Calculated properties

Formula & Case & Functional & Remark & ¹¹⁵In NQCC (C_Q) [MHz] & Quadrupole asymmetry parameter η \\
\hline
non-crystalline InGaZnO4 & In atom (with a share of the trapped electrons; neighbours O at 2.17, 2.18, 2.22 and 2.25 Å; nearest metal In at 2.94 Å; 3.19 Å from the defect) at interstitial H (charge -1; as a hydroxyl; nearest metals Zn at 2.2 Å, Ga at 2.2 Å, Ga at 2.6 Å, Zn at 2.8 Å and In at 3.1 Å) & HSE06 on r²SCAN geometries & such values missed their lab check, which had only other elements; a learned potential made the glass; metals trap two of the electrons, and in HSE06 such forms are almost never as stable as charge +1; includes a lasting rearrangement of the glass & 252 & 0.42 \\